Calculated properties

When C5H4N2Se2 in P21/m (P = 1 GPa) is calculated with HSE06+D3(BJ), the average volume per atom is 11 Å3/atom.

When LiNCO in R3m is calculated with r²SCAN, the average volume per atom is 11 Å3/atom.

When Nb4Zn3 in P6/mmm is calculated with GGA-PBEsol, the average volume per atom is 16 Å3/atom.

We ran TM on CaNiSi2 in R-3m and found that its average volume per atom is 17 Å3/atom.

When Au2Sn3Pb in P-4m2 is calculated with GAM, the average volume per atom is 29 Å3/atom.

When Zr4PtCu in I422 is calculated with EAM (force field), the average volume per atom is 20 Å3/atom.

We ran Stillinger-Weber (force field) on ordered Cd0.25Zn0.75S in I-42m and found that its average volume per atom is 21 Å3/atom.

When PtPdCuGa in P4mm is calculated with LDA, the average volume per atom is 13 Å3/atom.

When Au3AgSn3 in Cm (-0.5% equibiaxial strain in (100)) is calculated with SevenNet-l3i5 (machine-learned potential), the average volume per atom is 23 Å3/atom.

When CdPtSn in F-43m is calculated with r²SCAN, the average volume per atom is 22 Å3/atom.

We ran PET-MAD-S 1.6 (machine-learned potential) on Sr2Pt4Ga3Al in P-4m2 (+1% uniaxial strain along [001]) and found that its average volume per atom is 20 Å3/atom.

We ran PET-MAD-S 1.6 (machine-learned potential) on Pt5CuP in P4/mmm and found that its average volume per atom is 15 Å3/atom.

We ran GGA-PBEsol on LuScNb2Si2 in P21/m and found that its average volume per atom is 19 Å3/atom.

We ran r²SCAN on Ru4Cu5Al3 in P3m1 and found that its average volume per atom is 13 Å3/atom.

We ran GGA-PBEsol on Cu6SbVTe8 in P-4m2 and found that its average volume per atom is 24 Å3/atom.

When SbH3 in Ama2 is calculated with CHGNet 0.3.0+D3(BJ) (machine-learned potential), the average volume per atom is 11 Å3/atom.